| Formula | System | Method | Remark | Result |
|---|---|---|---|---|
| bixbyite scandium sesquioxide | ($\mathrm{F_{O}}$–$\mathrm{F_{O}}$) defect complex, charge state 0 | DFT (r2SCAN) | such values missed their lab check | O 1s initial-state CLS (binding-energy scale, perfect-crystal reference) of one atom at a distance of 2.3 Å from the defect centre 0.18 eV; O 1s initial-state CLS (binding-energy scale, perfect-crystal reference) of one atom at a distance of 2.6 Å from the defect centre 0.00 eV; O 1s initial-state CLS (binding-energy scale, perfect-crystal reference) of one atom at a distance of 2.9 Å from the defect centre -0.30 eV; O 1s initial-state CLS (binding-energy scale, perfect-crystal reference) of one atom at a distance of 3.0 Å from the defect centre 0.09 eV; O 1s initial-state CLS (binding-energy scale, perfect-crystal reference) of one atom at a distance of 3.2 Å from the defect centre 0.03 eV; O 1s initial-state CLS (binding-energy scale, perfect-crystal reference) of one atom at a distance of 4.0 Å from the defect centre 0.06 eV |
| hexagonal lanthanum sesquioxide | ($\mathrm{H_{i}}$–$\mathrm{Sr_{La}}$) defect complex, charge state 0 | DFT (r2SCAN) | such values missed their lab check | initial-state O 1s core-level binding-energy shift relative to the perfect crystal (single atom 1.9 Å from the defect center, lower value of the 2 inequivalent sites at that distance) -0.03 eV; O 1s BE(defective) − BE(pristine), initial state only, single atom, higher-valued of 2 kinds of site at 1.9 Å from the defect centre 1.78 eV; O 1s initial-state CLS (binding-energy scale, perfect-crystal reference) of one atom at a distance of 2.4 Å from the defect centre -0.17 eV; O 1s initial-state CLS (binding-energy scale, perfect-crystal reference) of one atom at a distance of 3.0 Å from the defect centre -0.08 eV; O 1s initial-state CLS (binding-energy scale, perfect-crystal reference) of one atom at a distance of 3.1 Å from the defect centre -0.14 eV; O 1s initial-state CLS (binding-energy scale, perfect-crystal reference) of one atom at a distance of 3.3 Å from the defect centre -0.07 eV |